Mn$_{2}$Rh$_{3}$Sb (space group #164) by r²SCAN -> average DOS within approximately ±0.2 eV of the Fermi level 0.275 states/eV per atom, spin polarization near the Fermi level 74.94 %, largest atomic spin magnetic moment 3.936 Bohr magnetons
Co$_{3}$Cu$_{6}$TiZr$_{2}$ (space group #63) by EAM (force field) (remark: doubtful: it relaxed to a cell whose proportions differ from the given one's by over 8%) -> bulk modulus B 125 GPa
Pb2FeMoO6 (space group Fm-3m) by mBEEF -> enthalpy of formation -1.60 eV/atom
HfMoSi$_{4}$Ti$_{4}$ (space group #83) by BEEF-vdW -> V/N 15.4 Å³/atom
Ba$_{3}$Fe$_{2}$O$_{9}$Sr (space group #164) by TM (remark: doubtful) -> m$_{e}$* 2.80 m0
CuRuSr$_{2}$Zn$_{6}$ (space group #12) by HSE -> V/N 21.3 Å³/atom
Al$_{3}$CoNi$_{8}$Ti$_{4}$ (space group #123), at a pressure of 8 GPa by HSEsol -> average DOS within approximately ±0.4 eV of the Fermi level 0.396 states/eV per atom, spin polarization near the Fermi level 30.02 %, largest atomic spin magnetic moment 2.042 Bohr magnetons
Bi$_{2}$Li$_{3}$Sc (space group #164) by GGA-PBEsol -> enthalpy of formation -0.62 eV/atom
Co$_{3}$Fe$_{3}$Ni$_{2}$ (space group #99) by MACE-MPA-0 (machine-learned potential) -> lowest ω$_{opt}$(Γ) (< 0 if imaginary) 108.0 1/cm
IrKSe$_{2}$ (space group #166) by SCAN -> m$_{e}$* 0.33 m0
F$_{12}$HfPb$_{2}$Zr (space group #21) by HSE -> calculated band gap E$_{g}$ 6.55 eV
BiGaHf$_{2}$Pd$_{2}$ (space group #115) by vdW-DF3-opt1 -> enthalpy of formation -0.55 eV/atom